Computed values

Q: What does PBEsol ΔSCF on r2SCAN+rVV10 geometries give for a Si atom (in Cl4Si2; bonded to Cl and Si, and to 2 O of the surface) of the adsorbed product of the step O-H* + O-Si(SiCl3)Cl2* → (O)2Si(SiCl3)Cl* + HCl (earlier: Si2Cl6 binds at O-H and loses Cl as HCl; SiCl3 = trichlorosilyl) on amorphous SiO$_{2}$ surface at a coverage of 4.1 OH per nm² (surface coverage 0.69 nm⁻²) (remark: not checked against measurements; one small patch, and a learned potential made the glass; the surface is metastable, as it has a lower form; the product may have lower forms)?
A: The Si 2p3/2 core-level shift with respect to Si bound to 3 Cl and another Si in gaseous Si$_{2}$Cl$_{6}$ is -0.69 eV.